Computed values

an isolated pair of neutral C and V atoms, lowest electronic state found, head-on collision, by centre-of-mass energy | scalar-relativistic PBE0 (remark: not checked against measurements) | r_min at 1000 eV: 0.3284 Å | r_min at 3000 eV: 0.201 Å
fluorine–magnesium neutral-atom pair in isolation, lowest state found, head-on (180° c.m. scattering), c.m. energies | scalar-relativistic CCSD(T) (remark: not checked against measurements) | r_min at 1 eV: 1.292 Å | r_min at 3 eV: 1.245 Å | r_min at 10 eV: 1.136 Å | r_min at 30 eV: 0.979 Å | r_min at 100 eV: 0.717 Å | r_min at 300 eV: 0.4917 Å
helium–zinc neutral-atom pair in isolation, lowest state found, head-on (180° c.m. scattering), c.m. energies | scalar-relativistic PBE0 (remark: not checked against measurements) | r_min at 1000 eV: 0.2253 Å | r_min at 3000 eV: 0.126 Å
molybdenum–platinum neutral-atom pair in isolation, lowest state found, head-on (180° c.m. scattering), c.m. energies | scalar-relativistic MP2 (remark: not checked against measurements) | r_min at 300 eV: 0.958 Å | r_min at 1000 eV: 0.727 Å | r_min at 3000 eV: 0.533 Å
zirconium–platinum neutral-atom pair in isolation, lowest state found, head-on (180° c.m. scattering), c.m. energies | scalar-relativistic ωB97M-V (remark: not checked against measurements) | r_min at 300 eV: 0.954 Å | r_min at 1000 eV: 0.720 Å | r_min at 3000 eV: 0.527 Å
an isolated pair of neutral Mg and Au atoms, lowest electronic state found, head-on collision, by centre-of-mass energy | scalar-relativistic ωB97M-V (remark: not checked against measurements) | r_min at 1000 eV: 0.557 Å | r_min at 3000 eV: 0.3851 Å
homonuclear pair of neutral krypton atoms in isolation, lowest state found, head-on (180° c.m. scattering), c.m. energies | scalar-relativistic MP2 (remark: the same calculation in r2SCAN missed its lab check on noble gases' repulsion below 80 eV) | r_min at 1000 eV: 0.623 Å
tantalum–gold neutral-atom pair in isolation, lowest state found, head-on (180° c.m. scattering), c.m. energies | scalar-relativistic LDA (remark: not checked against measurements; lacks spin-orbit coupling, which matters here) | r_min at 1 eV: 1.881 Å | r_min at 3 eV: 1.814 Å | r_min at 10 eV: 1.669 Å | r_min at 30 eV: 1.476 Å | r_min at 100 eV: 1.229 Å | r_min at 300 eV: 1.001 Å
lutetium–gold neutral-atom pair in isolation, lowest state found, head-on (180° c.m. scattering), c.m. energies | scalar-relativistic Hartree-Fock (remark: not checked against measurements) | r_min at 1 eV: 2.073 Å | r_min at 3 eV: 1.980 Å | r_min at 10 eV: 1.758 Å | r_min at 30 eV: 1.507 Å | r_min at 100 eV: 1.231 Å | r_min at 300 eV: 0.995 Å
an isolated pair of neutral C and Co atoms, lowest electronic state found, head-on collision, by centre-of-mass energy | scalar-relativistic MP2 (remark: not checked against measurements) | r_min at 30 eV: 0.862 Å | r_min at 100 eV: 0.685 Å | r_min at 300 eV: 0.521 Å | r_min at 1000 eV: 0.338 Å | r_min at 3000 eV: 0.2097 Å
an isolated pair of neutral O and Y atoms, lowest electronic state found, head-on collision, by centre-of-mass energy | scalar-relativistic PBE0 (remark: not checked against measurements) | r_min at 1 eV: 1.316 Å | r_min at 3 eV: 1.279 Å | r_min at 10 eV: 1.185 Å | r_min at 30 eV: 1.038 Å | r_min at 100 eV: 0.839 Å | r_min at 300 eV: 0.644 Å
potassium–xenon neutral-atom pair in isolation, lowest state found, head-on (180° c.m. scattering), c.m. energies | scalar-relativistic LDA (remark: not checked against measurements) | r_min at 1 eV: 2.603 Å | r_min at 3 eV: 2.291 Å | r_min at 10 eV: 1.919 Å | r_min at 30 eV: 1.560 Å | r_min at 100 eV: 1.183 Å | r_min at 300 eV: 0.875 Å
gallium–platinum neutral-atom pair in isolation, lowest state found, head-on (180° c.m. scattering), c.m. energies | scalar-relativistic Hartree-Fock (remark: not checked against measurements; lacks spin-orbit coupling, which matters here) | r_min at 1 eV: 1.872 Å | r_min at 3 eV: 1.784 Å | r_min at 10 eV: 1.603 Å | r_min at 30 eV: 1.395 Å | r_min at 100 eV: 1.140 Å
copper–zirconium neutral-atom pair in isolation, lowest state found, head-on (180° c.m. scattering), c.m. energies | scalar-relativistic PBE0 (remark: not checked against measurements) | r_min at 1000 eV: 0.603 Å | r_min at 3000 eV: 0.4228 Å
sodium–thallium neutral-atom pair in isolation, lowest state found, head-on (180° c.m. scattering), c.m. energies | scalar-relativistic CCSD(T) (remark: not checked against measurements; lacks spin-orbit coupling, which matters here) | r_min at 1 eV: 2.215 Å | r_min at 3 eV: 1.958 Å | r_min at 10 eV: 1.619 Å | r_min at 30 eV: 1.327 Å | r_min at 100 eV: 1.041 Å
gallium–antimony neutral-atom pair in isolation, lowest state found, head-on (180° c.m. scattering), c.m. energies | scalar-relativistic PBE0 (remark: not checked against measurements) | r_min at 1 eV: 1.963 Å | r_min at 3 eV: 1.833 Å | r_min at 10 eV: 1.621 Å | r_min at 30 eV: 1.382 Å | r_min at 100 eV: 1.113 Å | r_min at 300 eV: 0.886 Å
xenon–iridium neutral-atom pair in isolation, lowest state found, head-on (180° c.m. scattering), c.m. energies | scalar-relativistic MP2 (remark: not checked against measurements) | r_min at 300 eV: 1.027 Å | r_min at 1000 eV: 0.769 Å | r_min at 3000 eV: 0.566 Å
an isolated pair of neutral Ne and Cr atoms, lowest electronic state found, head-on collision, by centre-of-mass energy | scalar-relativistic PBE0 (remark: not checked against measurements) | r_min at 1000 eV: 0.4019 Å | r_min at 3000 eV: 0.2506 Å
hafnium–rhenium neutral-atom pair in isolation, lowest state found, head-on (180° c.m. scattering), c.m. energies | scalar-relativistic Hartree-Fock (remark: not checked against measurements; lacks spin-orbit coupling, which matters here) | r_min at 3 eV: 1.986 Å | r_min at 10 eV: 1.686 Å | r_min at 30 eV: 1.443 Å | r_min at 100 eV: 1.195 Å
beryllium–lanthanum neutral-atom pair in isolation, lowest state found, head-on (180° c.m. scattering), c.m. energies | scalar-relativistic CCSD(T) (remark: not checked against measurements; less sure, as one determinant describes the pair poorly) | r_min at 3 eV: 1.790 Å
phosphorus–iodine neutral-atom pair in isolation, lowest state found, head-on (180° c.m. scattering), c.m. energies | scalar-relativistic r2SCAN (remark: not checked against measurements) | r_min at 1000 eV: 0.573 Å | r_min at 3000 eV: 0.3843 Å
carbon–magnesium neutral-atom pair in isolation, lowest state found, head-on (180° c.m. scattering), c.m. energies | scalar-relativistic LDA (remark: not checked against measurements) | r_min at 1 eV: 1.516 Å | r_min at 3 eV: 1.422 Å | r_min at 10 eV: 1.211 Å | r_min at 30 eV: 0.918 Å | r_min at 100 eV: 0.640 Å | r_min at 300 eV: 0.4468 Å
phosphorus–cobalt neutral-atom pair in isolation, lowest state found, head-on (180° c.m. scattering), c.m. energies | scalar-relativistic ωB97M-V (remark: not checked against measurements) | r_min at 1 eV: 1.596 Å | r_min at 3 eV: 1.505 Å | r_min at 10 eV: 1.329 Å | r_min at 30 eV: 1.119 Å | r_min at 100 eV: 0.878 Å | r_min at 300 eV: 0.681 Å
an isolated pair of neutral C and Cu atoms, lowest electronic state found, head-on collision, by centre-of-mass energy | scalar-relativistic CCSD(T) (remark: not checked against measurements) | r_min at 1 eV: 1.351 Å | r_min at 3 eV: 1.273 Å | r_min at 10 eV: 1.120 Å | r_min at 30 eV: 0.925 Å | r_min at 100 eV: 0.703 Å | r_min at 300 eV: 0.528 Å